DFT results

compound	symmetry	method	remark	result
InFeNAs	R3m	DFT-LDA	-	magnetic moment per atom 0.16 μ_B/atom
PtPdSi	F-43m	hybrid DFT (HSE06)	doubtful: it includes the strain energy of another functional's geometry	E_form -0.82 eV/atom